Al$_{3}$Ba$_{2}$ in P-1, #2, mercury-on-aluminum substitution (site 1 of 2), 1-in-18 replacement by vdW-DF2 (remark: doubtful: it includes the strain energy of another functional's geometry) → substitution energy E$_{sub}$ 0.25 eV
TiCuGe in I4/mmm, #139, aluminum-on-germanium substitution, 1-in-18 replacement by SG4 (remark: doubtful: it includes the strain energy of another functional's geometry) → substitution energy E$_{sub}$ 1.08 eV
tetragonal perovskite SRO in I4/mcm, #140, nickel-on-ruthenium substitution, 1-in-8 replacement by r2SCAN meta-GGA (remark: doubtful) → substitution energy E$_{sub}$ -0.50 eV
Ga$_{3}$In$_{2}$P$_{3}$As$_{2}$ in Cm, #8, magnesium-on-gallium substitution (site 2 of 3), 1-in-9 replacement by PET-OMAD-S+D3(BJ) (machine-learned potential) → substitution energy E$_{sub}$ 0.17 eV
AlCo$_{2}$Si$_{2}$ in P-3m1, #164, scandium-on-aluminum substitution, 1-in-9 replacement by DFT-LDA (remark: doubtful: it includes the strain energy of another functional's geometry) → substitution energy E$_{sub}$ 0.43 eV
Rh$_{9}$La$_{3}$P$_{2}$ in P-3m1, #164, arsenic-on-phosphorus substitution, 1-in-4 replacement by r2SCAN meta-GGA → substitution energy E$_{sub}$ 1.21 eV
Nb2C in P-3m1, Al substituting for Nb, 1 in 18 by DFT-LDA (remark: doubtful: it includes the strain energy of another functional's geometry) → substitution energy E$_{sub}$ 1.13 eV
Ni$_{3}$RuLa$_{2}$As$_{4}$ in C222, #21, phosphorus-on-arsenic substitution (site 2 of 3), 1-in-12 replacement by BEEF-vdW (remark: doubtful: it includes the strain energy of another functional's geometry) → substitution energy E$_{sub}$ -0.38 eV